| Formula | Space group | Method | Bulk elastic modulus [GPa] |
|---|---|---|---|
| Rb2HgCrF6 | Fm-3m | SevenNet-l3i5 (machine-learned potential) | 36 |